DFT results

Within PET-OMat-S (machine-learned potential), tetragonal gadolinium platinum germanide (GdPt2Ge2) (P4/nmm) is found to have an elastic stiffness constant C44 of 44.94 GPa, a polycrystalline Poisson's ratio ν (Hill average) of 0.413, a longitudinal sound velocity vl (polycrystalline) of 3.570 km/s, a vt (polycrystal) of 1.375 km/s and a θD^el of 174.0 K.
Within HSE12, a neutral vacant Fe site in tetragonal barium iron cobalt phosphide (BaFeCoP2) (I-4m2) (25-atom host supercell) is found to have a near-Fermi-level density of states (DOS, window half-width ≈ 0.4 eV) of 0.260 states/eV per atom.
P on the S site (5-fold site) in monoclinic cesium lithium magnesium sulfide (CsLiMgS2) (C2/m) (1/12 substitution) was studied in GW (G0W0@HSE06), where its calculated HOMO-LUMO gap equals 2.520 eV.
tetragonal Nb-Mo compound Nb2Mo(100) surface (I4/mmm) (slab thickness = 8.0 Å) was studied in DFT-HSE06, where its calculated band gap equals 0.00 eV.
monoclinic Ge10SnSi3C2 (Cm) was studied in GFN1-xTB (tight binding) (remark: doubtful: it includes the strain energy of another functional's geometry), where its formation energy referenced to the Cmm2 phases of Ge5Si2C and Ge5Sn2C equals -10.88 meV/atom.
Within DFT-PBEsol, C49-TiSi2(110) surface (slab thickness = 10.2 Å) is found to have a near-Fermi-level density of states (DOS, window half-width ≈ 0.2 eV) of 0.477 states/eV per atom.
tetragonal magnesium manganese phosphide (MgMnP) (P4/nmm) was studied in r2SCAN+SOC, where its calculated band gap equals 0.00 eV.
orthorhombic Sc-Zn-In compound ScZnIn2(001) surface (Cmcm) (slab thickness = 9.9 Å) was studied in mBEEF, where its near-Fermi-level density of states (DOS, window half-width ≈ 0.2 eV) equals 0.697 states/eV per atom.
Hg on the Al site (site 1 of 3) in monoclinic ordered Sc0.5Al0.5N (P2/m) (1/8 substitution) was studied in DFT-HSE06, where its calculated widest gap in the density of states around EF equals 1.595 eV and its calculated HOMO-LUMO gap equals 0.000 eV.
Within DFT-PBEsol, the (001) surface of TaV2Ge6 (C222) (19.8 Å film) is found to have a calculated band gap of 0.00 eV.
double perovskite La2ZnPtO6 was studied in vdW-DF (remark: doubtful: it includes the strain energy of another functional's geometry), where its ΔEf equals -2.38 eV per atom.
tetragonal Co-Pt compound Co4Pt(110) surface (I4/m) (slab thickness = 4.0 Å) was studied in DFT-PBEsol, where its near-Fermi-level density of states (DOS, window half-width ≈ 0.2 eV) equals 1.365 states/eV per atom, its spin polarization near the Fermi level equals -69.49 % and its maximum atom-resolved spin moment equals 2.007 μ_B.